Simulation summary

compound & case & theory & Cr 3d weight in the excess-electron MO of the relaxed anion [%] & N 2p weight in the excess-electron MO of the relaxed anion [%] & O 2p weight in the excess-electron MO of the relaxed anion [%] & r$_{rms}$ of the extra electron's orbital in the relaxed anion [angstrom] \\
\hline
gaseous CrO2(NEtMe)2 & name: bis(ethylmethylamido)dioxochromium & ωB97M-V//ωB97X-D3(BJ) & 55 & 18 & 17 & 1.5 \\